According to r2SCAN, Cu2AgIn3 (P21/c) has a magnetization M of 0.00 μB per atom.
At the r²SCAN+rVV10 level, In2TeSe5 (P-1) shows a heat of formation of -0.40 eV per atom.
At the r2SCAN level, InTiO (No. 150) shows a largest local moment of 0.90 μ_B, a magnetisation μ$_{0M}$ of 0.00 T, an absolute spin polarisation at the Fermi level of 0.00 % and a lowest energy among non-FM spin configurations, referenced to FM of -10 meV per magnetic atom.
At the r2SCAN level, Mn$_{2}$IrGe (No. 123) shows an average volume per atom of 14.1 Å³ per atom.
According to LAK, Cu$_{20}$Fe$_{2}$O$_{13}$ (No. 5) has a computed LAK direct–fundamental gap difference of 0.00 eV.
At the r²SCAN+rVV10 level, MgGa2TiO6 (P-1) shows a heat of formation of -2.69 eV per atom.
At the r²SCAN+rVV10 level, Rb$_{3}$CaY$_{3}$Te$_{7}$ (No. 160) shows a density ρ of 4.75 g cm⁻³, an energy relative to competing phases of 31 meV/atom and a cohesion energy of 4.19 eV per atom.
According to r2SCAN, Ba$_{2}$Sr$_{3}$O$_{5}$ (No. 12) has a computed band-gap energy of 3.12 eV.
At the r2SCAN level, LaMg$_{2}$H$_{7}$ (No. 92) shows a heat of formation of -0.43 eV per atom.
According to r²SCAN+rVV10, C$_{21}$N (No. 2) (spin-unpolarized) has a G of 122 GPa and a modulus of elasticity in tension of 293 GPa.
According to r2SCAN, Ba$_{2}$Ge (No. 225) has a density ρ of 4.47 g cm⁻³, an energy relative to competing phases of 37 meV/atom and a cohesion energy of 3.25 eV per atom.
According to r2SCAN, AgInI$_{2}$ (No. 140) has a magnetization M of 0.00 μB per atom.
In experiments on BaZnSnSe4 (orthorhombic), the density is 5.081 g/cm³ (calculated from X-ray cell). At the r2SCAN level, BaZnSnSe$_{4}$ (No. 82) shows a density ρ of 4.80 g cm⁻³, an energy relative to competing phases of 13 meV/atom and a cohesion energy of 3.54 eV per atom.
According to r²SCAN+rVV10, MoPNSe$_{3}$ (No. 12) has a density ρ of 5.17 g cm⁻³, an energy relative to competing phases of 63 meV/atom and a cohesion energy of 4.19 eV per atom.
At the r²SCAN+rVV10 level, SmPtGeBr$_{7}$ (No. 11) (remark: 4f levels left out) shows a computed band-gap energy of 0.94 eV.
According to r2SCAN, Co$_{5}$Al$_{4}$ (No. 139) has an average volume per atom of 11.4 Å³ per atom.